DFT results

α-Ga2O3 (R-3c) with W on 6.25% of the Ga sites (2.6×10²¹ cm⁻³), periodic array of neutral dopants, at the undoped r2SCAN lattice, no spin-orbit coupling | DFT-r2SCAN (remark: not checked against measurements) | calculated mean energy of the majority-spin in-gap impurity band above the valence band maximum: 3.61 eV | calculated in-gap impurity band minimum above the VBM (majority spin): 3.54 eV | calculated top of the majority-spin in-gap impurity band relative to the VBM: 3.73 eV | majority-spin in-gap impurity band (IB) filling factor: 100 % | W-projected weight of the in-gap impurity band (majority spin): 78 % | fraction of the majority-spin in-gap impurity band localized on the nearest neighbors of W: 12 %
c-Ge (Fd-3m) at a substitutional Mn doping level of 6.8×10²⁰ cm⁻³ (atomic fraction 1.56%), periodic charge-neutral doping, pristine r2SCAN lattice constants, SOC not included, using the L-valley conduction band edge | HSE06 on r2SCAN geometries (remark: not checked against measurements; its carriers are neither clearly free nor bound; the valence band edge is ill-defined) | calculated mean energy of the majority-spin in-gap impurity band above the valence band maximum: 0.28 eV | calculated in-gap impurity band minimum above the VBM (majority spin): 0.04 eV | calculated top of the majority-spin in-gap impurity band relative to the VBM: 0.54 eV | majority-spin in-gap impurity band (IB) filling factor: 0.0 % | Mn-projected weight of the in-gap impurity band (majority spin): 12 % | fraction of the majority-spin in-gap impurity band localized on the nearest neighbors of Mn: 25 %
Cl-doped 2H-MoS2 (P63/mmc) with 2.08% of S sites substituted (7.7×10²⁰ cm⁻³), bulk vdW solid, neutral dopant array, undoped-host lattice parameters from r2SCAN+rVV10, site point group m, SOC off | HSE06 on r2SCAN+rVV10 geometries (remark: not checked against measurements; another form is close in energy, and other methods may prefer it) | calculated mean energy of the majority-spin in-gap impurity band above the valence band maximum: 0.48 eV | calculated in-gap impurity band minimum above the VBM (majority spin): 0.38 eV | calculated top of the majority-spin in-gap impurity band relative to the VBM: 0.52 eV | majority-spin in-gap impurity band (IB) filling factor: 100 % | Cl-projected weight of the in-gap impurity band (majority spin): 10 % | fraction of the majority-spin in-gap impurity band localized on the nearest neighbors of Cl: 61 %
GaAs:Hf (F-43m, [Hf] = 1.4×10²¹ cm⁻³, 6.25% of the Ga sublattice), periodically doped with neutral impurities, r2SCAN cell parameters from before doping, excluding SOC | TASK on r2SCAN geometries (remark: not checked against measurements) | calculated mean energy of the majority-spin in-gap impurity band above the valence band maximum: 1.73 eV | calculated in-gap impurity band minimum above the VBM (majority spin): 1.47 eV | calculated top of the majority-spin in-gap impurity band relative to the VBM: 1.90 eV | majority-spin in-gap impurity band (IB) filling factor: 50 % | Hf-projected weight of the in-gap impurity band (majority spin): 64 % | fraction of the majority-spin in-gap impurity band localized on the nearest neighbors of Hf: 4 %
substitutional Si_(1−x)Mn_x (Fd-3m, x = 3.12%, [Mn] = 1.5×10²¹ cm⁻³), periodically doped with neutral impurities, r2SCAN cell parameters from before doping, excluding SOC | LAK on r2SCAN geometries (remark: not checked against measurements; its carriers are neither clearly free nor bound; the valence band edge is ill-defined) | calculated mean energy of the majority-spin in-gap impurity band above the valence band maximum: 0.47 eV | calculated in-gap impurity band minimum above the VBM (majority spin): 0.07 eV | calculated top of the majority-spin in-gap impurity band relative to the VBM: 0.99 eV | majority-spin in-gap impurity band (IB) filling factor: 33 % | Mn-projected weight of the in-gap impurity band (majority spin): 32 % | fraction of the majority-spin in-gap impurity band localized on the nearest neighbors of Mn: 30 %